compound & case & functional & remark & result \\
\hline
manganese volume diffusion in crystalline fcc rhodium & - & DFT (r2SCAN) & this method missed its lab check & energy of substitutional Mn above the most favourable Mn configuration there 0.00 eV; substitutional manganese–rhodium vacancy pair energy relative to the most stable manganese state there 1.77 eV \\
reconstructed β-Si$_3$N$_4$(0001) surface, free of adsorbates & one impact of a neutral 50 eV Ar atom, perpendicular incidence, impact site 0.1 Å from the centre of the largest hollow among the top atoms, path missing N (1.7 Å below the top) by 0.24 Å and Si (1.9 Å below the top) by 1.54 Å, slab temperature 0 K, depth origin at the host's highest atom, increasing downward & r2SCAN molecular dynamics & one trajectory, not a mean & ΔPE at 38.7 fs 21.69 eV; ΔPE at 83.9 fs 30.05 eV; ΔPE at 150.9 fs 20.37 eV; ΔPE at 201.3 fs 19.02 eV; ΔPE at 229.1 fs 17.78 eV; ΔPE at 271.2 fs 17.25 eV \\